First-principles data

| compound | space group | system | theory | remark | formation energy [eV per atom] |
|---|---|---|---|---|---|
| CoGe2 | I4/mcm, no. 140 | - | LDA | doubtful: it includes the strain energy of another functional's geometry | -0.24 |
| Zr3Ni4Si2Ge2 | Cm, no. 8 | - | r2SCAN | - | -0.84 |
| PtNi2Ag3O6 | C2/m, no. 12 | - | PBEsol | - | -0.54 |
| Y2Ni2Sn | P4/mbm, no. 127 | - | WC | doubtful: it includes the strain energy of another functional's geometry | -0.60 |
| Rb2SiH5F | I4mm, no. 107 | - | PET-MAD-S 1.6+D3(BJ) (machine-learned potential) | - | -0.78 |
| InSiTe3 | C2/m, no. 12 | atomically thin sheet, number of layers: 1 | MACE-MPA-0+D3(BJ) (machine-learned potential) | - | -0.10 |
| Ag2Sn2SiGeSe8 | C2 | - | HSE06 | - | -0.28 |
| Pt4Pd4Zn | I4/mmm | - | LDA | doubtful: it includes the strain energy of another functional's geometry | -0.14 |
| BaPb5HfO8 | Immm, no. 71 | - | WC | doubtful: it includes the strain energy of another functional's geometry | -1.76 |
| ordered Cs0.25Rb0.25K0.5NaSe | I4mm, no. 107 | - | PBEsol | - | -1.08 |
| TiTe4 | P4/mcc, no. 124 | - | HSE06 | doubtful: it includes the strain energy of another functional's geometry | -0.48 |
| Hf3CSb | Cmcm, no. 63 | - | MACE-MPA-0 (machine-learned potential) | - | -0.73 |
| ordered Rb2KAs0.25P0.75 | Imm2, no. 44 | - | HSE06 | - | -0.23 |
| Ti2IrSi2 | P4/mbm, no. 127 | - | N12 | - | -1.12 |
| Hf4AuSnN2 | P-6m2, no. 187 | - | PBEsol | - | -1.17 |
| Ti3Cr3Si2 | R32, no. 155 | - | RPA@r²SCAN | - | -0.33 |
| Ca2AgGa3Ge4 | P-4m2, no. 115 | - | r2SCAN | - | -0.27 |
| epsilon1-Cu3Ge | Pmmn | - | HSE06 | doubtful: it includes the strain energy of another functional's geometry | -0.03 |
| D022 TaNi3 | - | - | LDA | doubtful: it includes the strain energy of another functional's geometry | -0.39 |
| Cd4S3Te | Cm | - | r2SCAN | - | -0.70 |
| TaW3SSe7 | Cm, no. 8 | - | optB88-vdW | doubtful: it includes the strain energy of another functional's geometry | -0.62 |
| YCu2O4 | I41/a, no. 88 | - | r2SCAN | - | -1.94 |
| YSeF | P-6m2, no. 187 | - | rMS-RPBEl | doubtful: it includes the strain energy of another functional's geometry | -2.77 |
| MgSbSe2I | C2/m | - | r2SCAN | - | -0.86 |
| MgLaZnIn2 | I-4m2 | - | r²SCAN+rVV10 | - | -0.43 |
| Sr4Al2InPbBi8 | Pmm2, no. 25 | - | TM | doubtful: it includes the strain energy of another functional's geometry | -0.40 |
| CdAlAsSe | R3m | - | r2SCAN | - | -0.68 |
| ScPdNi4 | F-43m, no. 216 | - | HSE06 | doubtful: it includes the strain energy of another functional's geometry | -0.32 |
| Ca6Pd5Ag | Cmmm, no. 65 | - | SevenNet-0 (machine-learned potential) | - | -0.62 |
| Fe2Pd3Ni | C2/m, no. 12 | - | HSE06 | doubtful: it includes the strain energy of another functional's geometry | -0.32 |
| Zr4Se3Te5 | Pm | - | MACE-MPA-0 (machine-learned potential) | doubtful: it includes the strain energy of another functional's geometry | -1.06 |
| Ti4Ru5Ga | P4/mmm, no. 123 | - | HSE06 | doubtful: it includes the strain energy of another functional's geometry | -0.96 |